amorphous InGaZnO4 of low density (5.53 g/cm³), Zn atom (bonded to 4 O at 1.89 to 2.40 Å), defect-free, quenched sample 8; HSE06 on r2SCAN geometries (remark: such values missed their lab check; a learned potential made the glass); QCC C_Q for Zn-67: 41.8 MHz